[SevenNet-l3i5 (machine-learned potential)] MnV5Cr2 [I4/mmm]: GH = 57.79 GPa, isotropic Young's modulus in the Voigt–Reuss–Hill (VRH) scheme = 159.5 GPa, C11 = 300.9 GPa, C12 = 182.6 GPa, C13 = 179.3 GPa, C33 = 304.4 GPa
[AM05] CsTaCl3 [P6_3/mmc] (remark: doubtful: the k-mesh, or the interpolation on it, may be too coarse): D(E) averaged from about 0.2 eV below to about 0.2 eV above EF = 0.347 states/eV per atom
[r2SCAN+D3(BJ)] HfPtO4 [Cmmm], initially P2/m: calculated minimum direct band gap = 0.923 eV
[MS-PBEl] PtSbS [P2_13], at 6 gigapascals: D(E) averaged from about 0.4 eV below to about 0.4 eV above EF = 0.399 states/eV per atom
[r2SCAN] CsTaSb2O8 [C2/m]: strong-absorption onset (α = 10 μm⁻¹) = 4.159 eV, optical reflectivity at a wavelength of 589 nm = 9.741 %, refractive index n (λ = 589 nm) = 1.907, optical constant k at λ = 589 nm = 0.000, refractive index n (λ = 193 nm) = 1.901
[r2SCAN+rVV10] ZnSnSSe [P6_3mc], (0001) plane strained biaxially by -1%: mean atomic volume = 26 Å³/atom
[rVV10] C4Cl6 [R-3m], at 4.5 gigapascals: directional harmonic mean hole mass ⟨1/mh*⟩⁻¹ = 1.130 m0
[r2SCAN] PtCoAl [Pnma] (remark: doubtful): mean atomic volume = 13 Å³/atom
[PBEsol+DMFT] Fe5B2Ga [I4/mcm]: largest local d moment surviving at long times in the paramagnet = 1.137 μ_B, largest instantaneous d-shell magnetic moment = 2.015 μ_B, mass enhancement m*/m = 2.630
[HSE06+D3] XeF2 (xenon difluoride) [I4/mmm], at 2 gigapascals: calculated minimum direct band gap = 4.395 eV
[PBEsol] MgCdZnHgTe4 [Pmm2]: formation energy per atom = -0.4 eV/atom
[r2SCAN] USi3 [Pm-3m], +1% biaxial strain in the (001) plane: lowest zone-centre optic mode frequency (negative when imaginary) = 167.5 cm-1